Simulation summary

## bare GaP(110) slab, recoil ejection of Ga from the surface, one trajectory with 7.103 eV imparted along the outward normal to Ga lying 0.60 Å below the uppermost atom and held to the surface by 3 Ga-P bonds, 1.25 nm² surface cell at 0 K
r2SCAN molecular dynamics results
force on gallium directed back towards the surface at 109.97 fs: 1.11 eV/Å
force on gallium directed back towards the surface at 134.38 fs: 0.91 eV/Å
force on gallium directed back towards the surface at 159.42 fs: 0.70 eV/Å